First-principles data

[r²SCAN+rVV10] hydrogen-containing amorphous carbon (36 at.% H, cell formula C96H54), reaction C=C + NH3 → C(NH2)-CH of one molecule with one C=C bond, at one 1.35 Å bond picked for a low transition state and for a low product, with the attacked C bonded to 1 H and 2 C, and the double bond's other C to 1 H and 2 C at angles of 118° and 126° to the bond, with the molecule beside it, before it reacts (remark: the glass is a bond-switching model): distance from the attacked C to the double bond's other C = 1.35 Å, C···N separation of the attacked centre and the guest molecule's N = 3.52 Å, internuclear distance r from the transferred H to the N of the attacking molecule = 1.02 Å, distance from the double bond's other C to the transferred H = 3.33 Å